We ran r²SCAN on a Ba substitutional on Cs (Ba_Cs) in CsMn₂P₂ (No. 139) (1 out of 5) (remark: doubtful: it includes the strain energy of another functional's geometry) and found that its substitution energy is -0.79 eV.
We ran PBE on a Bi substitutional on Pb (Bi_Pb) (site 1 of 3) in PbSnSe₂ (No. 1) (1 out of 6) (remark: doubtful: it includes the strain energy of another functional's geometry) and found that its substitution energy is 0.77 eV.
When a Pb substitutional on Bi (Pb_Bi) (site 1 of 2) in ScBi₂GaO₆ (No. 146) (1 out of 8) is calculated with LDA (remark: doubtful: it includes the strain energy of another functional's geometry), the substitution energy is 0.91 eV.
We ran r2SCAN+D3(BJ)-ATM on a Li substitutional on Zn (Li_Zn) in Zn₄SnSiO₈ (No. 82) (1 out of 8) (remark: doubtful: it includes the strain energy of another functional's geometry) and found that its substitution energy is 1.05 eV.
When a Nb substitutional on Ta (Nb_Ta) in CuTaS₃ (No. 62) (1 out of 8) is calculated with r²SCAN, the substitution energy is 0.08 eV.
We ran PET-OMat-S (machine-learned potential) on a Mo substitutional on Ta (Mo_Ta) (next to 6 Si, 2 Ta and 4 W) in Ta₂WTiSi₄ (No. 25) (1 out of 8) and found that its substitution energy is 0.04 eV.
When Cd substituting for Bi in NaBi (P4/mmm) (1 in 16) is calculated with PBEsol (remark: doubtful), the substitution energy is 0.47 eV.
When an In substitutional on Ga (In_Ga) (site 1 of 2) in defect chalcopyrite ZnGa₂Te₄ (1 out of 10) is calculated with PBE (remark: doubtful), the substitution energy is 0.07 eV.
We ran rev-vdW-DF2 on a S substitutional on N (S_N) (site 4 of 4) in α-Si₃N₄ (1 out of 16) (remark: doubtful: it includes the strain energy of another functional's geometry) and found that its substitution energy is 4.66 eV.
We ran PBEsol on Sb substituting for Zn in Cd2ZnTe3 (Cm) (1 in 5) and found that its substitution energy is 2.35 eV.
When a P substitutional on S (P_S) in ZrSiS (No. 67) (+1.6% (110) epitaxial strain, dopant fraction 1/8) is calculated with PBEsol, the substitution energy is 1.04 eV.
When a B substitutional on C (B_C) (next to 6 Hf) in Hf₃TaC₄ (No. 166) (1 out of 16) is calculated with optB86b-vdW (remark: doubtful: it includes the strain energy of another functional's geometry), the substitution energy is 1.27 eV.
When an In substitutional on Sn (In_Sn) in SnSi₃CGe₃ (No. 25) (1 out of 4) is calculated with LDA (remark: doubtful: it includes the strain energy of another functional's geometry), the substitution energy is -0.18 eV.
We ran PBEsol on O substituting for N (site 3 of 3) in Ga2Al2N3P (Pm) (1 in 12) (remark: doubtful: it includes the strain energy of another functional's geometry) and found that its substitution energy is -1.04 eV.
When a Ta substitutional on Ti (Ta_Ti) in rhombohedral BaTiO₃ (No. 160) (1 out of 7) is calculated with RPBE (remark: doubtful: it includes the strain energy of another functional's geometry), the substitution energy is 0.90 eV.
When a Ga substitutional on Al (Ga_Al) in Au₄Al (No. 166) (1 out of 7) is calculated with PBEsol, the substitution energy is 0.54 eV.
We ran MACE-MPA-0 (machine-learned potential) on Ge substituting for Ga (site 4 of 4) in a sheet of Ga4Se3S (1 in 16) and found that its substitution energy is 1.00 eV.
We ran SevenNet-0 (machine-learned potential) on Ge substituting for P (site 2 of 3) in Al4P3Sb (P1) (1 in 12) and found that its substitution energy is 1.28 eV.
When a Mn substitutional on W (Mn_W) in WGeSi (No. 107) (1 out of 9) is calculated with PET-OMat-S (machine-learned potential), the substitution energy is 0.32 eV.
We ran PBE on a Fe substitutional on Ru (Fe_Ru) in FeSi-type RuSi (No. 198) (1 out of 32) and found that its substitution energy is 0.44 eV.
We ran PBEsol on N substituting for C in TaSiC2 (P-4m2) (1 in 16) (remark: doubtful: it includes the strain energy of another functional's geometry) and found that its substitution energy is -2.07 eV.
We ran LDA on F substituting for O (site 3 of 3) in HfSn3O8 (C2/m) (1 in 16) and found that its substitution energy is 0.84 eV.
When an In substitutional on Ge (In_Ge) (site 2 of 2) in a sheet of GeAsSe (1 out of 8) is calculated with PBEsol, the substitution energy is 0.73 eV.
When Sn substituting for As (next to 3 Ga and 1 In) in In2GaSbAs2 (P3m1) (1 in 8) is calculated with PET-OMAD-S (machine-learned potential), the substitution energy is 0.62 eV.
When an In substitutional on W (In_W) (next to 6 Se) in WSeTe (No. 187) (1 out of 8) is calculated with rev-vdW-DF2, the substitution energy is 3.13 eV.
When Bi substituting for Sn (site 1 of 2) in SnPtS4 (P3m1) (1 in 6) is calculated with MACE-MPA-0+D3(BJ) (machine-learned potential), the substitution energy is 1.22 eV.
When a Cr substitutional on Ge (Cr_Ge) in GeSe₂ (No. 164) (1 out of 9) is calculated with r2SCAN+rVV10 (remark: doubtful: it includes the strain energy of another functional's geometry), the substitution energy is -1.22 eV.
We ran SCAN on a W substitutional on Ti (W_Ti) in cubic TiC (1 out of 16) (remark: doubtful: it includes the strain energy of another functional's geometry) and found that its substitution energy is 1.40 eV.
When a Ge substitutional on As (Ge_As) (site 1 of 2) in Ga₂PAs (No. 160) (1 out of 8) is calculated with PBE (remark: doubtful: it includes the strain energy of another functional's geometry), the substitution energy is 1.18 eV.
We ran WC on a Co substitutional on Pt (Co_Pt) in PtAs₂ (No. 205) (1 out of 8) (remark: doubtful: it includes the strain energy of another functional's geometry) and found that its substitution energy is 0.87 eV.
When a C substitutional on N (C_N) (site 4 of 5) in Sc₂In₂GaN₅ (No. 8) (1 out of 15) is calculated with r²SCAN, the substitution energy is 3.30 eV.
We ran r²SCAN on a F substitutional on O (F_O) (next to 3 Cd and 1 Zn) in CdZnO₂ (No. 160) (1 out of 14) and found that its substitution energy is -1.03 eV.